Crystal	Space group	Case	Functional	Remark	Result
SiSSe	C2/m	-4.5% biaxial strain in the (001) plane	SevenNet-0+D3(BJ) (machine-learned potential)	-	strain energy 18.29 meV/atom; ⟨σ$_∥$⟩ (tension positive) -2.852 GPa
zirconium(IV) nitride (Zr$_3$N$_4$)	R$\bar{3}$m	+0.8% biaxial strain in the (0001) plane	r2SCAN	without LO-TO splitting	highest optical phonon frequency at Γ 675 cm⁻¹
ZrSi$_2$O$_6$	C2/m	-	MACE-MPA-0 (machine-learned potential)	-	G$_{VRH}$ 118.1 GPa; E$_{VRH}$ 299.2 GPa; Poisson's ratio ν$_H$ in the Hill approximation 0.266; longitudinal sound velocity v$_l$ (polycrystalline) 9.098 km/s; polycrystalline transverse sound velocity 5.135 km/s; Debye temperature from elastic constants 788.7 K
Na$_2$BeI$_3$Br	Cm	-	r2SCAN	-	average volume per atom 35.5 A^3/atom